Simulation summary

We ran ωB97X-D3(BJ) on gaseous BH3(NMe3)⁺ (doublet, cation of: trihydrido(trimethylamine)boron) and found that its shortest B–H bond length (central atom to ligand) is 1.183 Å, its longest center-to-ligand B–H distance is 1.278 Å, its B–N distance is 1.540 Å, its smallest H–B–H bond angle is 55 deg, its maximum H-B-H angle is 118 deg and its smallest ∠(H–B–N) is 114 deg.
We ran ωB97X-D3(BJ) on gaseous BH2Et⁺ (doublet, cation of: ethylborane) and found that its shortest B–H bond length (central atom to ligand) is 1.178 Å, its longest center-to-ligand B–H distance is 1.190 Å, its center–ligand internuclear distance R(B–C) is 1.741 Å, its smallest ∠(C–B–H) is 101 deg, its largest ∠C–B–H is 118 deg and its angle subtended at B by two H atoms is 133 deg.
We ran ωB97X-D3(BJ) on gaseous BH3(OMe2)⁺ (doublet, cation of: (dimethyl ether)trihydridoboron) and found that its shortest B–H bond length (central atom to ligand) is 1.181 Å, its longest center-to-ligand B–H distance is 1.276 Å, its B–O distance is 1.452 Å, its smallest H–B–H bond angle is 63 deg, its maximum H-B-H angle is 121 deg and its smallest ∠(H–B–O) is 112 deg.
When gaseous BH(AsH3)⁻ (doublet, rearranged, anion of: (arsine)hydridoboron) is calculated with ωB97X-D3(BJ), the minimum B-H distance is 1.208 Å and the B–As distance is 2.029 Å.
When gaseous BH3(thf)⁻ (doublet, in loosely held pieces, anion of: trihydrido(tetrahydrofuran)boron) is calculated with ωB97X-D3(BJ) (remark: the ion is at best metastable), the minimum B-H distance is 1.216 Å and the B–O distance is 4.907 Å.